First-principles data

formula; symmetry; functional; second-order elastic constant C33 [GPa]; second-order elastic constant C44 [GPa]; Poisson's ratio ν_H in the Hill approximation; speed of sound (longitudinal, polycrystalline) [km s⁻¹]; speed of sound (shear waves, polycrystal) [km s⁻¹]; θ_D^el [K]
trigonal In2BNAs2; P3m1, No. 156; HSE06; 209.1; 25.60; 0.326; 4.690; 2.384; 298.6